Calculated properties

We ran PET-OMat-S (machine-learned potential) on a neutral missing selenium atom (VSe) (site 4 of 6) in a sheet of BiSb3Se6 (20-site supercell, all Δμ = 0 relative to the elemental phases) and found that its defect formation enthalpy ΔHf is 1.84 eV.
When a neutral hydrogen interstitial defect (H_i) in monoclinic ScZn12 (space group C2/m) (26-atom supercell, Zn-rich conditions) is calculated with PET-MAD-S 1.6 (machine-learned potential), the defect formation enthalpy ΔHf is 0.65 eV.
When a neutral Hf-on-Sn antisite (site 1 of 2) in HfSn2GeO8 (space group Imm2) (36-atom cell, from the pure elements) is calculated with r²SCAN (remark: doubtful), the defect formation enthalpy ΔHf is -6.07 eV.
When a neutral missing lanthanum atom (VLa) in anti-ThCr2Si2-type La2BiO2 (25-site supercell, all Δμ = 0 relative to the elemental phases) is calculated with AM05 (remark: doubtful: it includes the strain energy of another functional's geometry), the defect formation enthalpy ΔHf is 7.03 eV.
We ran BLYP on a neutral Ga vacancy (site 1 of 2) in defect chalcopyrite CdGa2Se4 (space group I-4) (35-atom cell, from the pure elements) (remark: doubtful: it includes the strain energy of another functional's geometry) and found that its defect formation enthalpy ΔHf is 3.11 eV.
We ran PBE+D3(BJ) on a neutral missing tantalum atom (VTa) (site 4 of 4) in trigonal TaSSe (space group P3m1) (36-site supercell, all Δμ = 0 relative to the elemental phases) and found that its defect formation enthalpy ΔHf is 4.07 eV.
When a neutral native gallium interstitial (Ga_i) in monoclinic InGaAl2N4 (space group Cm) (32-site supercell, all Δμ = 0 relative to the elemental phases) is calculated with SevenNet-0+D3(BJ) (machine-learned potential), the defect formation enthalpy ΔHf is 5.36 eV.
When a neutral Si vacancy (next to 2 Ge and 2 Si) in Ge3Si5 (space group Amm2) (32-atom cell, Ge-rich) is calculated with r²SCAN (remark: doubtful), the defect formation enthalpy ΔHf is 3.45 eV.
When a neutral missing tin atom (VSn) (next to 4 Si) in monoclinic Sn3Ge3Si4 (space group Cm) (30-site supercell, all Δμ = 0 relative to the elemental phases) is calculated with GGA-PBEsol (remark: doubtful), the defect formation enthalpy ΔHf is 1.18 eV.
When a neutral native gallium interstitial (Ga_i) in CuPt-ordered Ga2AsSb (space group R3m) (28-site supercell, all Δμ = 0 relative to the elemental phases) is calculated with RPBE (remark: doubtful: it includes the strain energy of another functional's geometry), the defect formation enthalpy ΔHf is 1.83 eV.
When a neutral Mg-on-Si antisite in chalcopyrite MgSiAs2 (space group I-42d) (32-atom cell, from the pure elements) is calculated with BLYP (remark: doubtful: it includes the strain energy of another functional's geometry), the defect formation enthalpy ΔHf is 1.04 eV.
When neutral gallium on the indium site (GaIn) (4-fold site) in triclinic In2GaAlO6 (space group P1) (30-site supercell, all Δμ = 0 relative to the elemental phases) is calculated with GGA-PBE (remark: doubtful: it includes the strain energy of another functional's geometry), the defect formation enthalpy ΔHf is -1.24 eV.
We ran LDA on a neutral native cadmium interstitial (Cd_i) in trigonal CaCd2As2 (space group P-3m1) (30-site supercell, all Δμ = 0 relative to the elemental phases) (remark: doubtful: it includes the strain energy of another functional's geometry) and found that its defect formation enthalpy ΔHf is 1.60 eV.
We ran MACE-MPA-0+D3(BJ) (machine-learned potential) on neutral gallium on the aluminum site (GaAl) (site 2 of 4) in monoclinic GaAlN2 (space group Pm) (32-site supercell, all Δμ = 0 relative to the elemental phases) and found that its defect formation enthalpy ΔHf is 1.85 eV.
We ran MACE-MPA-0 (machine-learned potential) on neutral indium on the aluminum site (InAl) (site 3 of 3) in triclinic InGa2Al3As2P4 (space group P1) (36-site supercell, all Δμ = 0 relative to the elemental phases) and found that its defect formation enthalpy ΔHf is 0.75 eV.
When a neutral native sulfur interstitial (S_i) in monoclinic Cd5STe4 (space group Cm) (30-site supercell, all Δμ = 0 relative to the elemental phases) is calculated with r²SCAN, the defect formation enthalpy ΔHf is 0.53 eV.
When a neutral native antimony interstitial (Sb_i) in monoclinic In4AlAs4Sb (space group Cm) (30-site supercell, all Δμ = 0 relative to the elemental phases) is calculated with GGA-PBEsol, the defect formation enthalpy ΔHf is 2.76 eV.
We ran GGA-PBEsol on a neutral Cd vacancy in KCdCl3 (space group Pm-3m) (40-atom cell, from the pure elements) (remark: doubtful) and found that its defect formation enthalpy ΔHf is 4.40 eV.
When a neutral Sn-on-C antisite (next to 4 Si) in SnSi4C5 (space group I-4) (40-atom cell, from the pure elements) is calculated with GGA-PBEsol, the defect formation enthalpy ΔHf is 6.08 eV.
We ran SevenNet-0 (machine-learned potential) on neutral zirconium on the titanium site (ZrTi) in rhombohedral ZrTiN2 (space group R-3m) (28-site supercell, all Δμ = 0 relative to the elemental phases) and found that its defect formation enthalpy ΔHf is 0.17 eV.
We ran PET-OMAD-S (machine-learned potential) on a neutral native silicon interstitial (Si_i) in monoclinic HfZr2TiSi4 (space group Pm) (32-site supercell, all Δμ = 0 relative to the elemental phases) and found that its defect formation enthalpy ΔHf is 3.64 eV.
We ran WC on a neutral hydrogen interstitial defect (H_i) in rhombohedral GeS (space group R3m) (32-atom supercell, Ge-rich conditions) (remark: doubtful) and found that its defect formation enthalpy ΔHf is 1.49 eV.
We ran GGA-PBE on neutral cadmium on the tellurium site (CdTe) (site 3 of 3) in monoclinic Cd5Se2Te3 (space group Cm) (30-site supercell, all Δμ = 0 relative to the elemental phases) and found that its defect formation enthalpy ΔHf is 2.72 eV.
We ran GGA-PBE on neutral niobium on the hafnium site (NbHf) (site 1 of 2) in rhombohedral Hf3NbC4 (space group R-3m) (32-site supercell, all Δμ = 0 relative to the elemental phases) and found that its defect formation enthalpy ΔHf is 0.73 eV.
When a neutral missing silicon atom (VSi) (site 2 of 2) in tetragonal GeSi5N8 (space group I-4) (28-site supercell, all Δμ = 0 relative to the elemental phases) is calculated with PBE+D3(BJ) (remark: doubtful: it includes the strain energy of another functional's geometry), the defect formation enthalpy ΔHf is 10.04 eV.
We ran GGA-PBE on neutral lithium on the tantalum site (LiTa) in rhombohedral Li2TaNbO6 (space group R3) (40-site supercell, all Δμ = 0 relative to the elemental phases) and found that its defect formation enthalpy ΔHf is 12.39 eV.
When neutral germanium on the silicon site (GeSi) (next to 2 Ge, 7 Si and 5 Ta) in monoclinic Ta3Ge2Si4 (space group C2) (27-site supercell, all Δμ = 0 relative to the elemental phases) is calculated with MACE-MPA-0 (machine-learned potential), the defect formation enthalpy ΔHf is 0.44 eV.
We ran BLYP+D3(BJ) on a neutral native sulfur interstitial (S_i) in hexagonal CdZnS2 (space group P6_3mc) (32-site supercell, all Δμ = 0 relative to the elemental phases) and found that its defect formation enthalpy ΔHf is 1.23 eV.
When a neutral Sc vacancy (site 1 of 2) in ScInN2 (space group P-1) (24-atom cell, from the pure elements) is calculated with r²SCAN, the defect formation enthalpy ΔHf is 9.58 eV.
When a neutral Sb-on-As antisite (site 4 of 4) in Ga3Al2As4Sb (space group R3m) (30-atom cell, from the pure elements) is calculated with GGA-PBE, the defect formation enthalpy ΔHf is 0.71 eV.
When a neutral missing tin atom (VSn) (next to 3 C) in trigonal Sn3Si5C4Ge4 (space group P3m1) (48-site supercell, all Δμ = 0 relative to the elemental phases) is calculated with GGA-PBEsol, the defect formation enthalpy ΔHf is 0.76 eV.
When a neutral Br-on-P antisite in RbTiPBr2 (space group P-6m2) (35-atom cell, from the pure elements) is calculated with LDA (remark: doubtful: it includes the strain energy of another functional's geometry), the defect formation enthalpy ΔHf is -2.04 eV.